DFT results

Within r2SCAN+rVV10, the reaction O-WF5* + H2O → O-WF4(OH)* + HF (co-reactant's ligand exchange; following O-H* + WF6 → O-WF5* + HF; the grafted W is bonded to one O of the surface) on SiO2(101) surface (α-cristobalite) bearing 4.9 OH/nm² as single silanols (1.63 nm² cell) is found to have a zero-point vibrational energy (ZPVE) correction to the barrier height, measured from the adsorbed state of -0.05 eV, a zero-point vibrational contribution to the energy of the activated complex, relative to the separated reactants of 0.06 eV, a ZPE shift of the initial-state adsorption energy (before reaction) of 0.11 eV and a ΔZPE of reaction (separated reactants → separated products) of -0.02 eV.
The etch step Br2(g) → Br (on its neighbour Si) + Br (on the site's own Si), with the surface's Si-Si parted (the first reaction of Br2 near the Si-Si back bond of (*Si)2(*SiH)SiH) on Si(100)-(2×1) surface with every surface dimer terminated by one H per atom (1.18 nm² cell) was studied in r2SCAN+rVV10, where its ΔZPE of activation from the adsorbed state equals 0.01 eV, its zero-point contribution to the energy of the transition state above the separated reactants equals 0.00 eV, its zero-point energy change upon adsorption prior to reaction equals 0 eV and its ZPE correction to the reaction energy (separated reactants → product) equals 0.04 eV.
The etch step (*Ge)2(*GeF)GeF + HF(g) → (*Ge)(*GeF)GeF2 + *GeH (HF breaking the Ge-Ge back bond) on (100) germanium with a 2×1 dimer reconstruction and every dimer atom singly F-terminated (1.28 nm² cell) was studied in r2SCAN+rVV10, where its ZPE correction to E_a (adsorbed state → TS) equals -0.13 eV, its zero-point energy difference, transition state minus isolated reactants equals -0.06 eV, its zero-point energy term in the adsorption energy of the pre-reaction complex equals 0.06 eV and its zero-point energy correction to the reaction energy relative to the separated reactants equals 0.00 eV.
The reaction O-AlMe(OiPr)* + O3 → O-Al(OiPr)(OOOMe)* (oxidant's insertion; following O-H* + AlMe2(OiPr) → O-AlMe(OiPr)* + CH4; the grafted Al is bonded to one O and one OH of the surface) on hydroxylated α-Al2O3(0001), with 15.3 bridging OH per nm² (1.37 nm² cell) was studied in r2SCAN+rVV10 (remark: the saddle covers only a later part of the step; the saddle may be that of another motion), where its zero-point contribution to the forward activation energy, from the start of the path equals 0.00 eV and its zero-point vibrational contribution to the energy of the activated complex, relative to the separated reactants equals -0.05 eV.
Within r2SCAN+rVV10, the reaction H* + H* → H2(g) (recombinative desorption) at the two atoms of one dimer (Ge-H and Ge-H) on H-covered Si(001)-2×1 (2.36 nm² cell) is found to have a zero-point vibrational energy correction to the barrier height of -0.12 eV and a ZPE contribution to the reaction energy, taken to the separated products of -0.14 eV.
Within r2SCAN+rVV10, the reaction Zn(C2H5)2(g) + H* → ZnC2H5* + C2H6(g) (exchange with a surface group; the molecule's C atom bonds to the surface group's H atom, and the rest of the molecule stays on the surface) at a surface P atom on H-capped InP(001)-2×2 (one H on each dimer, 1.39 nm² cell) is found to have a zero-point vibrational energy (ZPVE) correction to the barrier height, measured from the adsorbed state of -0.07 eV, a zero-point vibrational contribution to the energy of the activated complex, relative to the separated reactants of -0.06 eV, a ZPE shift of the initial-state adsorption energy (before reaction) of 0.01 eV and a ΔZPE of reaction (separated reactants → separated products) of 0.09 eV.
Within r2SCAN+rVV10, the etch step (*N)2(*NH)SiF + FNO(g) → (*N)2SiF2 + *NH(NO) (FNO breaking the Si-N back bond (to *NH)) on Si3N4(0001) (β phase) covered by NH2 at 6.0 per nm² and NH at 6.0 per nm² (1.50 nm² cell) is found to have a ΔZPE of activation from the adsorbed state of 0.02 eV, a zero-point contribution to the energy of the transition state above the separated reactants of 0.05 eV, a zero-point energy change upon adsorption prior to reaction of 0.03 eV and a ZPE correction to the reaction energy (separated reactants → product) of 0.09 eV.
Within r2SCAN+rVV10, the etch step HCl(g) → Cl (on 4 Cu) + H (on 2 Cu) (HCl breaking its H-Cl bond) on bare Cu(100) surface (1.01 nm² cell) is found to have a ΔZPE of activation from the adsorbed state of -0.11 eV, a zero-point contribution to the energy of the transition state above the separated reactants of -0.10 eV, a zero-point energy change upon adsorption prior to reaction of 0 eV and a ZPE correction to the reaction energy (separated reactants → product) of -0.04 eV.